Formula  Symmetry  Case  Theory  Remark  Result
Br₆In₂Pb  No. 146  -  vdW-DF2  without LO-TO splitting  ω_max(Γ) 198 cm^-1
AlBa₄Mg  No. 123  cell parameters taken from Ba₄MgIn  HSE06  -  calculated bandgap 0.0 eV
AlB₂Ga₂Sb₅  No. 8  -  HSE06  -  calculated bandgap 0.6 eV
CuSiO3  Pmma  -1% biaxial strain in the (001) plane  SevenNet-0+D3(BJ) (machine-learned potential)  not the ground state  wavenumber of the lowest-lying optical phonon at the Brillouin zone centre (negative if imaginary) 57.96 cm^-1
AgSc₂Sn  No. 225  -  PBEsol  without LO-TO splitting  ω_max(Γ) 211 cm^-1
N₆NbTaZn₄  No. 5  -  PBEsol  doubtful  hole effective mass (harmonic mean over directions) 0.683 m0
Cd₂MgSeTe₂  No. 8  -  r2SCAN  -  calculated bandgap 1.5 eV
AuIrSe₂  No. 166  -  PBEsol  -  Debye temperature from elastic constants 201.1 K
Ag3AsS4  Pmn21  -  PBEsol  -  wavenumber of the lowest-lying optical phonon at the Brillouin zone centre (negative if imaginary) 29.06 cm^-1
BaPtSi₃  No. 107  -  optB86b-vdW  -  cell volume per atom 20 Å3/atom
HgSe₂Sn  No. 160  -  PET-MAD-S 1.6 (machine-learned potential)  -  wavenumber of the lowest-lying optical phonon at the Brillouin zone centre (negative if imaginary) 36.80 cm^-1
Br₄RaSr  No. 166  -  M08-SO  -  calculated smallest direct gap 6.691 eV